Within r2SCAN+rVV10, B2 lead(II) telluride is found to have a λ at the reflectance dip of 410 nm and a dip reflectance of 48 %.
orthorhombic Ti-Fe-Ni compound Ti4Fe3Ni (Pmmm) was studied in r2SCAN, where its λ at the reflectance dip equals 510 nm and its dip reflectance equals 49 %.
V13W3 (Amm2) was studied in r2SCAN, where its λ at the reflectance dip equals 420 nm and its dip reflectance equals 51 %.
trigonal La-Ni-In-Ga compound La2Ni4InGa (P-3m1) was studied in r2SCAN, where its λ at the reflectance dip equals 740 nm and its dip reflectance equals 52 %.
Ca2Pd6B (Fm-3m) was studied in r2SCAN, where its λ at the reflectance dip equals 460 nm and its dip reflectance equals 45 %.
Within r2SCAN, Li6Sr3Pb5 (Immm) is found to have a λ at the reflectance dip of 710 nm and a dip reflectance of 44 %.
rhombohedral La-Fe-Bi compound La3FeBi (R3m) was studied in r2SCAN+rVV10, where its λ at the reflectance dip equals 490 nm and its dip reflectance equals 44 %.
hexagonal Dy-Ir-In compound DyIrIn (P-62m) was studied in r2SCAN, where its λ at the reflectance dip equals 540 nm and its dip reflectance equals 45 %.
Within r2SCAN, SrLaAu4 (Immm) is found to have a λ at the reflectance dip of 400 nm and a dip reflectance of 27 %.
Within r2SCAN, rhombohedral SrNbO3 (strontium niobium oxide) (R-3c) is found to have a λ at the reflectance dip of 500 nm and a dip reflectance of 0.0 %.
tetragonal Ba-Pd-Zn-Ga compound BaPdZnGa2 (I-4m2) was studied in r2SCAN, where its λ at the reflectance dip equals 530 nm and its dip reflectance equals 51 %.
hexagonal LaFe6Si6 (lanthanum iron silicide) (P6/mmm) was studied in r2SCAN, where its λ at the reflectance dip equals 650 nm and its dip reflectance equals 47 %.
monoclinic Y6Rh2AuTe3 (yttrium rhodium gold telluride) (C2/m) was studied in r2SCAN+rVV10, where its λ at the reflectance dip equals 630 nm and its dip reflectance equals 28 %.
cubic Y4Rh7As6 (yttrium rhodium arsenide) (Im-3m) was studied in r2SCAN, where its λ at the reflectance dip equals 710 nm and its dip reflectance equals 47 %.
Within r2SCAN, hexagonal CaCu2Ge (calcium copper germanide) (P63/mmc) is found to have a λ at the reflectance dip of 460 nm and a dip reflectance of 39 %.
Within r2SCAN, orthorhombic Sc4In3Ge (scandium indium germanide) (Pmm2) is found to have a λ at the reflectance dip of 660 nm and a dip reflectance of 43 %.
Within r2SCAN, orthorhombic V-Cr-Ru compound V2CrRu3 (Cmmm) is found to have a λ at the reflectance dip of 660 nm and a dip reflectance of 60 %.
Within r2SCAN, tetragonal Sc-Fe-Zn compound Sc3FeZn2 (P4/mmm) is found to have a λ at the reflectance dip of 650 nm and a dip reflectance of 41 %.
Within r2SCAN+rVV10, monoclinic TaTeS (P21/m) is found to have a λ at the reflectance dip of 460 nm and a dip reflectance of 30 %.
triclinic C16H6CuN8 (P-1) was studied in r2SCAN+rVV10, where its λ at the reflectance dip equals 500 nm and its dip reflectance equals 5 %.
tetragonal Sc2ReSi2 (scandium rhenium silicide) (P4/mbm) was studied in r2SCAN, where its λ at the reflectance dip equals 540 nm and its dip reflectance equals 46 %.
monoclinic ZrTiTe4 (zirconium titanium telluride) (P2/m) was studied in r2SCAN+rVV10, where its λ at the reflectance dip equals 550 nm and its dip reflectance equals 30 %.
hexagonal Sc-Ni-Pt-Ga compound ScNiPtGa (P-6m2) was studied in r2SCAN, where its λ at the reflectance dip equals 470 nm and its dip reflectance equals 41 %.
Within r2SCAN+rVV10, monoclinic Ba4TeI4 (C2/m) is found to have a λ at the reflectance dip of 610 nm and a dip reflectance of 2 %.
Within r2SCAN, hexagonal Y-Au-Al compound YAuAl (P-62m) is found to have a λ at the reflectance dip of 440 nm and a dip reflectance of 47 %.
Zr2Pd3Au4 (C2/m) was studied in r2SCAN, where its λ at the reflectance dip equals 530 nm and its dip reflectance equals 49 %.
Zr2TiV (Fm-3m) was studied in r2SCAN, where its λ at the reflectance dip equals 520 nm and its dip reflectance equals 43 %.
Within r2SCAN, orthorhombic La-Au-Al compound LaAu4Al (Cmmm) is found to have a λ at the reflectance dip of 410 nm and a dip reflectance of 33 %.
Within r2SCAN+rVV10, monoclinic La4RuCl5 (lanthanum ruthenium chloride) (C2/m) is found to have a λ at the reflectance dip of 740 nm and a dip reflectance of 21 %.
Within r2SCAN, hexagonal Y-Mg-Rh-Au compound Y3Mg3Rh2Au (P-62m) is found to have a λ at the reflectance dip of 400 nm and a dip reflectance of 54 %.
orthorhombic Y-Ni-Sn compound Y3Ni4Sn4 (Immm) was studied in r2SCAN, where its λ at the reflectance dip equals 500 nm and its dip reflectance equals 35 %.
trigonal Rb3SrB2O6 (P-3m1) was studied in r2SCAN, where its λ at the reflectance dip equals 700 nm and its dip reflectance equals 2 %.